Calculated properties

Formula & Space group & System & Functional & Remark & Result \\
\hline
non-crystalline In–Ga–Zn oxide with [In]:[Ga]:[Zn] = 1:1:2 & - & O atom (bonded to 2 In, 1 Ga and 1 Zn at 1.83 to 2.29 Å), no defects, quench #8 & HSE06 on r²SCAN geometries & such values missed their lab check; a learned potential made the glass & ¹⁷O quadrupolar coupling constant C_Q 2.59 MHz \\
2H-MoS2 & P6_3/mmc & F–Nb defect pair (FS–NbMo), 2H polytype, at the measured lattice, charge 0, atom: S with 2 Mo at 2.41 to 2.42 Å and 1 Nb at 2.43 Å, 2.4 Å from the defect & PBEsol ΔSCF on r²SCAN geometries & such values missed their lab check, which had only other elements & ΔBE(S 2p) vs. defect-free bulk -0.23 eV \\